[r2SCAN] La2PtZnSi2 (P-6m2): E_form = -0.97 eV atom⁻¹
[HSE03] L10 NiFe (P4/mmm), +1.5% biaxial strain in the (110) plane, other dimensions held: average DOS within approximately ±0.2 eV of the Fermi level = 0.385 states/eV per atom, spin polarisation of the electronic states near the Fermi level = -41.97 %, largest local spin magnetic moment μ_spin = 3.418 μ_B, strain energy per atom = 16.98 meV/atom, average in-plane stress (tensile positive) = 3.616 GPa [experimental value: unstrained Fe0.5Ni0.5 (alloy, Fm-3m): ordered moment = 2.54 μB (single crystal, for Fe, 300 K, disordered, neutron scattering)]